DFT results

YSc3O8 (Cm); r2SCAN (remark: without LO-TO splitting); top zone-centre optical mode 951 cm-1
Ni3CuPt2 (C2/m); r2SCAN; V/N 12.6 Å³ per atom
LaGaGe (P6/mmm); WC; average DOS within approximately ±0.2 eV of the Fermi level 0.304 states/eV per atom
BaZnCu2P2 (P-3m1); PET-OMat-S (machine-learned potential) (remark: doubtful: the cell is unstable against strain in DFT); elastic constant C11 108.5 GPa; elastic constant C12 81.31 GPa; elastic constant C13 47.10 GPa; elastic constant C33 118.4 GPa; elastic constant C44 -171.4 GPa
Ti3Pt3Ge2Si (P3m1); SCAN+rVV10; E_f -1.20 eV per atom
Ag2LaPtGa (I4mm); HSE06; theoretical band-gap energy 0.00 eV
Sb2Se5 (Fdd2); MS0 (remark: doubtful: it includes the strain energy of another functional's geometry); E_f -0.07 eV per atom
Ca2MgTe3 (P-3m1); SCAN+rVV10; V/N 30.1 Å³ per atom
wurtzite MgTe (P6_3mc); PBEsol (remark: doubtful: two programs disagree under PBEsol); α_c at 300 K 0.697 ppm/K
TiCrSi3C5 (P3m1); HSE06; Debye temperature derived from elastic moduli 786.2 K
GeSiS4 (I-4); PBEsol; V/N 22.6 Å³ per atom
AgBC4N4 (P-43m), -1% uniaxial strain along [001]; HISS; theoretical E_g (direct) 6.806 eV
Cd2NF (I4_1/amd); SCAN; average DOS within approximately ±0.2 eV of the Fermi level 0.092 states/eV per atom
ThSi2-type BaGe2; HSE06; theoretical band-gap energy 0.00 eV; vs experimental value: BaGe2 (orthorhombic, Pnma): band gap = 1.0 eV
Ga5N2As3 (R3m), on the lattice of Ga5N2P3; r2SCAN; average DOS within approximately ±0.2 eV of the Fermi level 0.053 states/eV per atom
Mn2GaC (C2/m); PET-OMat-S (machine-learned potential); E_f -0.17 eV per atom